Calculated properties

TiSi (Pnma), (100) surface, outer planes as cut: Ti/Ti/Si/Si at depths of 0.0/1.0/1.8/2.4 Å, axes: 6.5 × 3.6 × 5.0 Å by RPBE//rev-vdW-DF2 (remark: not checked against measurements) -> specific surface energy (at mid-range chemical potentials) 3.10 J/m^2
gas-phase dissociative ionization e⁻ + MoCpMe(CO)3 → MoMe(CO)3 + Cp⁺ + 2 e⁻ by ωB97M-V//ωB97X-D3(BJ) (remark: not checked against measurements) -> thermochemical reaction threshold ΔE(0 K) 12.54 eV
tantalum heminitride (#162), substitutional Li on the Ta site by RPBE on r2SCAN geometries (remark: not checked against measurements) -> E_sol(Li), μ_Li = E_bulk(Li), μ_Ta = E_bulk(Ta) 0.78 eV
bond scission step ScCl3* → ScCl2* + Cl* on the Al/Sc-terminated (111) facet of Al3Sc decorated with Al adatoms at 16.4 nm⁻², cell cross-section 1.16 nm^2 by harmonic transition-state theory on RPBE//rev-vdW-DF2 (remark: the surface itself rearranges; the barrier may be too high, as the path starts above the reactants' lowest state; the layer rearranges into a lower form than its reference; may be too fast, as any rise to the separated fragments isn't counted) -> log10(k_f/s⁻¹) at 200 °C 3.2, log10(k_f/s⁻¹) at 300 °C 4.9, log10(k_f/s⁻¹) at 400 °C 6.1
dissociative electron attachment to gas-phase CHF2CH2 forming CH2⁻ and CHF2, parent molecule: 2,2-difluoroethyl radical by B2GP-PLYP-D3(BJ)//ωB97X-D3(BJ) (remark: not checked against measurements) -> thermochemical reaction threshold ΔE(0 K) 3.76 eV
hydroxylated m-ZrO2(-111) surface (4.5 bridging OH/nm²), tetrakis(dimethylamido)hafnium adsorbed on a full inhibitor layer of butanal (bound by butanal + H* → C4H9O*; 3.0 per nm²), less one molecule per cell,, simulation cell cross-section 1.33 nm² by transition-state theory on optB88-vdW//r2SCAN+rVV10 (remark: not checked against measurements; with estimated vibrations) -> Arrhenius E_des for intact molecular desorption at 250 °C 1.91 eV, 150 °C rate constant for desorption as the intact molecule, as log10(k/s⁻¹) 2.4, 250 °C rate constant for desorption as the intact molecule, as log10(k/s⁻¹) 6.7, 350 °C rate constant for desorption as the intact molecule, as log10(k/s⁻¹) 9.7
alpha-quartz silicon(IV) oxide, substitutional Nb on the Si site, net magnetization 2 μB (q = -1), 1 μB (q = -2) by HISS (remark: such values missed their lab check) -> vertical excitation energy from the defect level to the CBM, initial charge state -2 4.59 eV, vertical photoluminescence energy for hole capture at charge -2 4.39 eV
reactant adduct of the vapor-phase abstraction step AlF3 + SiCl3 → AlF2 + SiCl3F, multiplicity = 2 by r2SCAN-D4//ωB97X-D3(BJ) (remark: not checked against measurements) -> 298 K enthalpy referenced to the isolated reactants -55.7 kJ/mol
CHCNH2 adsorbed on NiSi(111) exposing both Ni and Si atoms by RPBE//rev-vdW-DF2 (remark: the same calculation in rev-vdW-DF2 missed its lab check on binding energies) -> harmonic free energy of adsorption at 10 Pa and 200 °C -1.04 eV, harmonic free energy of adsorption at 10 Pa and 300 °C -0.75 eV, harmonic free energy of adsorption at 10 Pa and 400 °C -0.46 eV
a regular Si-N bond near the interface of Si3N4 on the polar faces of GaN, 1.1 Å into the amorphous Si3N4 from interface 2, the N face, (000-1), of GaN against Si3N4, total charge 0, reaction: Si-N + H2O → Si-OH + H-N by r2SCAN+rVV10 (remark: one path at one site in one model; the bonds that change differ from those named; an end point may not be fully relaxed; may include a change elsewhere in the stack; not checked against measurements) -> E_IS relative to neutral site + H2O(g) -0.45 eV
Sn-O hydrolysis step in acidic wet etching of SnO2 (modeled by the Sn(OH)3-OSn(OH)3 cluster) with aqueous H3O⁺, reactants plus 3 explicit H2O, etchant conc. 1 M, hydrolysis route by B3LYP-D4/C-PCM (remark: this method missed its lab check; the metal has fewer neighbors than in many solids, so may react far more easily than its film; the metal may hold too few waters; ωB97M-V's barriers on metals are below measured ones; forms with a further bridge, which can be much lower, were left out) -> rise in G at 25 °C evaluated between the same two points as the ωB97M-V barrier 47.5 kJ/mol
Rh2B (#62), after r2SCAN structural relaxation, unit cell with b < a < c by HSE06 + Boltzmann transport with a constant mean free path (remark: the same calculation in r2SCAN missed its lab check) -> apparent Hall density at T = 295 K based on the magnitude of the average R_H 5.15 ×10²² cm⁻³, ratio of Hall mobility to mean free path (in nm) at 295 K 0.915 cm2/V·s
gaseous TiCl4(OMe2), name: tetrachloro(dimethyl ether)titanium by ωB97M-V//ωB97X-D3(BJ) -> Cl 3p contribution to the hole orbital after ionisation without geometry relaxation 98 %, r_rms (ionized orbital, vertical ionization) 2.1 Å
amorphous indium gallium zinc oxide with an atomic ratio of In:Ga:Zn = 1:3:6, O atom (bonded to 2 Ga and 2 Zn; 2.97 Å from the defect) at an O vacancy holding one H (charge +1; as H on metal; the missing O was bonded to 2 Ga and 1 Zn; nearest metals Ga at 1.8 Å, Zn at 2.3 Å, Ga at 2.3 Å, Zn at 3.1 Å and Ga at 3.1 Å) by DFT-r2SCAN (remark: not checked against measurements; a learned potential made the glass; without the cell's charged background, about 0.2 eV higher per unit of positive charge; with the core hole its sign may differ) -> O 1s binding energy shift in the initial-state approximation, relative to the O mean in the pristine film 1.25 eV, initial-state O 1s core-level binding energy shift relative to the same atom in the defect-free structure 0.33 eV
Hf3Si2 (#127), structure optimized with r2SCAN by DFT-HSE06 -> Fermi velocity averaged over the Fermi surface 4.72 ×10⁵ m/s
orthorhombic Hf0.5Zr0.5O2 (space group Pbca, antipolar), coherent with the (111) plane of the polar phase at -3% biaxial strain, in its own most stable orientation, one SQS supercell (Hf16Zr16O64) by r2SCAN+rVV10 -> ECN(Hf) 6.8, mean bond length at Hf sites 2.114 Å, ECN(Zr) 6.8, mean bond length at Zr sites 2.125 Å, ECN(O) 3.4, mean bond length at O sites 2.117 Å